DFT results

compound & space group & functional & hole mass (harmonic mean over directions) [m_e] \\
\hline
Cd2MgSeTe2 & P3m1 & revPBE+D3(BJ) & 0.267 \\